[r²SCAN ΔSCF on r²SCAN+rVV10 geometries] clean (101)-oriented anatase-type TiO2 surface, surface Ti atom (bonded to 5 O, and to F of the adsorbate; 0.6 Å below the adsorbate-free surface's top heavy atom) beside reacted ClF3 (split into ClF2 (on O) and F (on Ti)), θ = 0.86 nm⁻² (remark: its lab check passed, but had no case like this; other products may be lower; less sure for a transition metal in a compound): initial-state Ti 2p3/2 chemical shift referenced to the substrate signal = 0.17 eV